Simulation summary

Formula & System & Functional & Length of the new Si-C bond in the product [Å] & Length of the new H-Si bond in the product [Å] \\
\hline
otherwise H-covered 4H-SiC(11-20) & reaction SiH3CH3(g) → SiH2CH3* + H* (dissociative adsorption; SiH2CH3 goes to the C atom and H to the Si atom) at two bonded surface atoms (bare Si and bare C), 1.07 nm² cell & r2SCAN+rVV10 & 1.92 & 1.48 \\